With r²SCAN+rVV10, we obtain for the band of the umbrella of CH3 bonded to O (mixed with the antisymmetric deformation of CH3 bonded to O; 2 modes per cell) at the reacting site after the step O-H* + SiPh(OMe)3 → O-SiPh(OMe)2* + MeOH on hydroxylated α-Al2O3(0001) surface with 15.3 bridging OH groups per nm² (1.4 nm² cell) (remark: such values missed their lab check in r2SCAN+rVV10; the product may have lower forms) a harmonic wavenumber (intensity-weighted mean) of 1470 cm-1 and a harmonic wavenumber with D in place of H of 1070 cm-1.
With PBEsol, we obtain for the band of the O-H stretch of weakly hydrogen-bonded OH bonded to Si (the 3rd highest in wavenumber of 3 such; one mode per cell) at the reacting site after the step Hf-O-H* + TiCl4 → Hf-O-TiCl3* + HCl (earlier: HfCl4 binds at O-H and loses Cl as HCl, then H2O replaces the grafted group's Cl with OH, releasing HCl (three times)) on hydroxylated α-cristobalite SiO2(101) (single silanols, 4.9 OH/nm²) (1.6 nm² cell) (remark: not checked against measurements; the product may have lower forms; rough, from few k-points) an infrared intensity (per cell, summed over both in-plane directions) of 280 km/mol.
Calculations on an O atom (neighbours In at 2.05 Å (which has 5 O), In at 2.09 Å (5 O), In at 2.19 Å (5 O); 2.44 Å from the defect) at interstitial H (charge -1; as H on metal; nearest metals In at 1.8 Å, In at 1.9 Å, In at 2.9 Å, In at 3.2 Å and In at 3.3 Å) in a-In-Ga-O (cation ratio In:Ga = 3:1) with r²SCAN ΔSCF (remark: not checked against measurements; a learned potential made the glass; usually not the lowest form at this charge; without the cell's charged background, about 0.2 eV higher per unit of positive charge) yield a core-level O 1s binding-energy shift (relative to its element's mean in the defect-free film) of -0.76 eV.
Calculations on S on C's site in 4H-SiC (space group P63mc) (4H polytype, charge +1, spin 1/2, on the hexagonal site of C, about Cs symmetry, nucleus: Si with 4 C at 1.88 to 1.90 Å, 2.72 Å from the atom with the most spin) with HSE06 (remark: the isotropic part lacks core polarization) yield an isotropic ²⁹Si hyperfine coupling a of 4.41 MHz and an axial ²⁹Si hyperfine coupling b (A∥ = a + 2b) of -2.13 MHz.
With HSE06, we obtain for a Be-on-Ga substitution in beta-Ga2O3 (charge 0, spin 1/2, on the Ga site with 4 O at a mean 1.84 Å, about Cs symmetry, nucleus: Ga with 4 O at 1.83 to 1.87 Å, 3.36 Å from the atom with the most spin, mean of 2 alike) (remark: the isotropic part lacks core polarization) a principal ⁶⁹Ga hyperfine value (smallest in size) of -1.99 MHz, a principal ⁶⁹Ga hyperfine value (middle in size) of -3.18 MHz and a principal ⁶⁹Ga hyperfine value (largest in size) of -3.32 MHz.
Calculations on H interstitial in amorphous In-Ga-Zn-O (In:Ga:Zn = 2:1:1) (171-atom sample no. 6) with DD-PBE0 + transition-state theory with r²SCAN prefactors (remark: a learned potential made the glass; the activation energy is too high, to judge by measurements) yield a log10 of the defect's diffusivity in cm²/s (charge +1, at 100 °C) of -17.1.
Calculations on Re on Ga's site in wurtzite GaN (space group P63mc) (charge +2, spin 1, about C3v symmetry, nucleus: N with 4 Ga at 1.93 to 1.96 Å, 3.77 Å from the atom with the most spin, mean of 6 alike) with DD-PBE0 on HSE06 geometries (remark: the sign means little, as η is near 1) yield a quadrupole coupling eQVzz/h of ¹⁴N of -0.18 MHz.
With harmonic transition-state theory on r²SCAN+rVV10//rev-vdW-DF2, we obtain for Rh(cyclo[C(CHCH3)CHCHCHCH])(chd)* → Rh(chd)* + cyclo[C(CHCH3)CHCHCHCH]* on Rh(111) (chd: 1,3-cyclohexadiene) (remark: the same calculation in rev-vdW-DF2 missed its lab check on barriers; the slab's lower magnetic state isn't used) a log10 of the backward rate constant in s⁻¹ (300 °C, per site at unit coverages) of 4.0.
Calculations on an As-on-O substitution in m-ZrO2 (on the O site with 3 Zr neighbours at a mean 2.09 Å, net spin 0 μB at charge +3 and 1 μB at charge +2, in a metastable form at charge +3) with DD-r²SCAN (remark: it has rearranged away from the named sites; one charge is never the lowest (negative U); the host also self-traps holes; such values missed their lab check) yield an emission width at 0 K (hole capture at charge +2) of 0.41 eV.
With rev-vdW-DF2, we obtain for CH2C(C)CH2* dissociating to CH2C(C)CH* + H* on Al/Cu-terminated η2-CuAl(001) (b < c < a) (remark: this method missed its lab check) an activation barrier from the adsorbed reactant of 1.92 eV.
Calculations on one H2O molecule in amorphous-phase MgSiO3 (at one cell's lowest site, centred 2.4 Å from the nearest atom of the undisturbed glass, closest contact H to O 1.79 Å) with r²SCAN on r²SCAN+rVV10 geometries (remark: not checked against measurements; a learned potential made the glass; for the intact gas, which may also react with the glass) yield a solution energy (from the free gas, negative if bound) of -0.68 eV.
Calculations on an O atom (neighbours Ga at 1.82 Å (which has 5 O), Zn at 1.92 Å (4 O), Zn at 2.03 Å (5 O)) in amorphous In-Ga-Zn-O (In:Ga:Zn = 1:4:1) (defect-free, quenched sample 5, 1 eV broadening, energy scale calibrated to ZnO's measured peak) with LAK with a full core hole on r²SCAN geometries (remark: such values missed their lab check; a learned potential made the glass) yield an onset of the O K-edge absorption (where the cross-section reaches 0.25 Mb) of 532.17 eV, a centroid of the O K-edge absorption (over 528 to 548 eV) of 538.49 eV, a peak energy of the O K-edge absorption (1st of 2 peaks) of 535.9 eV and a peak energy of the O K-edge absorption (2nd of 2 peaks) of 539.4 eV.